| crystal | symmetry | system | theory | interatomic separation r(F-B) for the 4 B atoms closest to F [Å] | F–B stretching force constant for the 4 nearest B neighbors [eV/Å²] |
|---|---|---|---|---|---|
| BN | F-43m, #216 | fluorine-on-nitrogen substitution (FN), in the q = +2 charge state | r2SCAN meta-GGA | 1.82 | -5.0 |